First-principles data

vacant O site near the boundary between non-crystalline HfO₂ and non-crystalline SiO₂ (model 2), 1.8 Å into the amorphous HfO2 from interface 1, total charge 0, reaction: among the atoms of the O vacancy + H2, a step that breaks Hf-O, Hf-O, Hf-H, Hf-H, Hf-O and Hf-O and forms Hf-H, Hf-H, Hf-O and Hf-H by r2SCAN meta-GGA (remark: one path at one site in one model; a more direct path may be much lower; not checked against measurements) → ΔE_TS vs. neutral site + H₂(g) -0.52 eV
an O vacancy near the interface of HfO2 on Si(001), 6.5 Å into the amorphous HfO2 from interface 1, the upper (001) face of Si against HfO2, total charge 0, reaction: the O vacancy + H2 → 2 H on its cations by HISS (remark: one path at one site in one model; the H2 is bound to the site; a doubtful saddle; no saddle lies above both ends; not checked against measurements) → ΔE_TS vs. neutral site + H₂(g) 0.77 eV